Simulation summary

crystal  space group  case  theory  remark  result
gaseous Ti(NH2)2⁻  -  doublet, anion of: diamidotitanium  ωB97X-D3(BJ)  -  ZPE 1.263 eV; lowest vibrational frequency in the harmonic approximation 110 cm^-1; highest vibrational frequency in the harmonic approximation 3646 cm^-1
C15b Laves phase MgCu4Sn  -  r²SCAN geometry  r2SCAN  -  average carrier speed at the Fermi level 8.61 ×10⁵ m/s
aqueous Si(OCH3)2(CH=CH2)-OCH3  -  reactant state, dash marks the bond to be attacked  ωB97M-V/SMD//B3LYP-D4  -  bond order (Wiberg) of the Si–O linkage to the departing fragment 0.72; net atomic charge of the silicon centre from intrinsic atomic orbitals 1.81 e; leaving-oxygen IAO charge -0.77 e; energy of the highest occupied molecular orbital -10.245 eV; orbital energy of the possibly diffuse LUMO 1.066 eV
PH2 adsorbed on the Al/Ir-terminated IrAl(110) surface  -  -  rev-vdW-DF2  this method missed its lab check  reaction energy of formation from gaseous PH3 and gaseous H2 -1.97 eV
platinum dialuminide (PtAl2)  Fm-3m, No. 225  C_i migration  r²SCAN + harmonic transition-state theory  not checked against measurements; a lower, broken-up form of the interstitial isn't counted  common logarithm of the diffusion constant in m² s⁻¹ at 100 °C -20.4; common logarithm of the diffusion constant in m² s⁻¹ at 400 °C -14.1; common logarithm of the diffusion constant in m² s⁻¹ at 800 °C -11.2; diffusion E_a (local Arrhenius slope, 400 °C) 1.04 eV; common logarithm of the diffusion frequency factor D₀ in m²/s at 400 °C -6.3
Si(100)-(2×1) surface with every surface dimer terminated by one H per atom  -  etch step (*Si)2(*SiH)SiF + HF(g) + H2O(g) → (*Si)2SiF2 + *SiH2 + H2O(g) (HF breaking the Si-Si dimer bond, with H2O as the proton's relay), in-plane supercell area: 1.18 nm2  ωB97M-V//r²SCAN+rVV10  r2SCAN+rVV10 missed its lab check on barriers  activation energy E_a, referenced to the adsorbed state 1.12 eV; TS energy relative to separated reactants 0.35 eV; energy barrier of the back reaction from the adsorbed products 2.22 eV
monoclinic gallium oxide  -  point defect As_Ga, octahedrally coordinated Ga site, q = +2  r2SCAN  -  As off-centering distance d_off 0.05 Å
inverse spinel zinc orthostannate  P4122, No. 91  point defect Bi_Sn  HSE06  spin-orbit coupling matters here, and is left out; a charge may not be stable; the host's gap may be too narrow; this method missed its lab check  (+1/0) charge transition level above the VBM 2.51 eV; (+1/0) charge transition level below the CBM 0.82 eV; (0/-1) charge transition level above the VBM 2.57 eV; (0/-1) charge transition level below the CBM 0.76 eV
indium phosphide (InP)  F-43m, No. 216  [110] tensile deformation with full transverse and shear relaxation  RPBE  -  true axial stress σ_t under 30% tensile strain 9.76 GPa
alpha-quartz SiO2  P3221  interstitial Cu, net spin 0 μB at charge +1 and 1 μB at charge 0  r²SCAN + one-dimensional multiphonon theory with HSE06 coupling  one charge is never the lowest (negative U); one vibration describes it poorly; from an extrapolated curve; near or past the s-wave limit, so it only shows fast capture; such values missed their lab check badly, and real capture can be far faster  direct multiphonon-emission cross section for conduction-band electron capture at room temperature, q = +1 2.2e-12 cm²
AlH2(N(CH3)3) adsorbed at the Al-terminated (110) face of Al3Ti  -  -  RPBE//rev-vdW-DF2  the same calculation in rev-vdW-DF2 missed its lab check  formation energy relative to Al(s), CH4(g), NH3(g) and H2(g) 2.62 eV
ordered Hf0.5Zr0.5O2  Cmmm, No. 65  point defect La_Hf  DD-RSH-CAM  -  distance between La and its nearest neighbor O in the +1 charge state 2.23 Å; magnitude of the La displacement from its lattice site for defect charge +1 0.57 Å; distance between La and its nearest neighbor O in the 0 charge state 2.25 Å; magnitude of the La displacement from its lattice site for defect charge 0 0.35 Å; distance between La and its nearest neighbor O in the -1 charge state 2.29 Å; magnitude of the La displacement from its lattice site for defect charge -1 0.11 Å
the gas-phase dissociative ionization e⁻ + ClNO2 → NO2 + Cl⁺ + 2 e⁻  -  -  r²SCAN-D4//ωB97X-D3(BJ)  not checked against measurements  thermochemical onset at 0 K 14.61 eV
wurtzite cadmium sulfide  -  point defect As_Cd  r²SCAN+rVV10 with HSE06 band edges  -  lowest charge state that is stable 0.00 e
amorphous TiO2 with 4.1 OH per nm²  -  HfCl4 adsorbed on a full inhibitor layer of trimethoxy(propyl)silane (bound by Si(nPr)(OMe)3 + H* → SiC5H13O2* + CH4O; 2.0 per nm²), less one molecule per cell,, 1.46 nm² cell, gas at 10 Pa  transition-state theory on r²SCAN+rVV10  not checked against measurements; one patch of a glass that a learned potential made; with estimated vibrations  log10 θ_mol,eq (fractional, non-reactive) at 250 °C 0.0
amorphous Ta2O5 with 4.7 OH per nm², carrying the product of Mo(CO)6 → Mo(CO)5* + CO  -  H2 adsorbed, 1.27 nm² cell  ωB97M-V//r²SCAN+rVV10  not checked against measurements; one patch of a glass that a learned potential made; the slab has a lower form  molecular adsorption energy (negative if bound) -0.18 eV
hydroxylated m-HfO2(-111) slab with 2.3 singly coordinated and 2.3 bridge-bonded OH groups per nm² of surface  -  surface Hf atom (bonded to 7 O and H; 2.0 Å below the adsorbate-free surface's top heavy atom) beside intact adsorbed trisilylamine, surface concentration Γ = 0.76 nm⁻²  r²SCAN+rVV10  -  length of the shortest hafnium–oxygen bond 2.03 Å; longest Hf–O bond length 2.27 Å; d(Hf–H) 2.09 Å
atomic H adsorbed on Sc/Si-terminated ScSi(010) (axes c < a < b)  -  -  rev-vdW-DF2  this method missed its lab check  H2(g)-referenced formation energy -0.38 eV
oxygen vacancy (V_O) close to the interface between amorphous Al2O3 and amorphous InGaZnO4  -  1.6 Å into the amorphous InGaZnO4 from interface 2, total charge +1, reaction: H in the O vacancy → the vacancy + H on a nearby anion  HSE06 + transition-state theory with a kT/h prefactor  one path at one site in one model; not checked against measurements  log10 of the forward rate constant (s⁻¹) from the ZPE-corrected barrier at 125 °C -6.0; log10 of the forward rate constant (s⁻¹) from the ZPE-corrected barrier at 400 °C 1.9
CoSi2  Fm-3m  free-standing 0.85 nm diameter [100] nanowire, 24 atoms per repeat, as Co8Si16  r2SCAN  magnetic here, unlike the bulk, perhaps spuriously  mean change in bond length after relaxation, relative to the as-cut structure -0.5 %; greatest width of the nanowire between atomic centres 8.0 Å
amorphous InGaZnO_x (In/Ga/Zn molar ratio 3/1/2)  -  Ga atom (with a share of the trapped electrons; neighbours O at 1.88, 1.88 and 1.94 Å; nearest metal In at 2.84 Å; 1.5 Å from the defect) at an O vacancy (charge 0; the missing O was bonded to 2 In and 1 Ga; nearest metals Ga at 1.5 Å, In at 1.8 Å, In at 2.5 Å, Ga at 3.4 Å and Zn at 3.5 Å)  HSE06 ΔSCF on r²SCAN geometries  not checked against measurements; a learned potential made the glass  Ga 2p core-level binding energy shift relative to the Ga average in the defect-free film -0.13 eV
amorphous oxide of Ga and Zn in the atomic ratio 5:1  -  O atom (bonded to 3 Ga at 1.86 to 1.87 Å), melt-quench model no. 2, without defects  r2SCAN  such values missed their lab check; a learned potential made the glass  ¹⁷O C_Q 5.59 MHz; EFG asymmetry parameter η 0.34
clean W(110) surface  -  reaction Hf(OiPr)4 → Hf(OiPr)3* + OiPr* (Hf(OiPr)4 = tetraisopropoxohafnium) at a full inhibitor layer of acetic acid (bound by AcOH → C2H3O2* + ½ H2; 7.4 per nm²), less one molecule per cell,, 1.48 nm² periodic slab model  r²SCAN+rVV10  not checked against measurements; the inhibitors move aside, over an unknown barrier  reaction energy from the separated reactants to the adsorbed products 1.39 eV
interstitial O near the a-HfO2/a-InGaZnO4 interface  -  0.5 Å into the amorphous HfO2 from interface 1, bonded to 1 O + 1 Zn at charge +2, bonded to 1 Hf + 1 In + 1 Zn at charge -2  HISS  one site in one model; its depth differs with its charge; the same calculation in HSE06 missed its lab check  disproportionation energy U_eff for 2 D^q → D^(q+1) + D^(q−1), q = 0 1.44 eV